First-principles data

Zn/Si co-substituted wurtzite AlN with cation-site fractions of 12.5% Zn and 12.5% Si, stress-free, one quasi-random Al36Zn6Si6N48 cell | DFT-LDA | longitudinal sound speed along c at open circuit: 10.31 km/s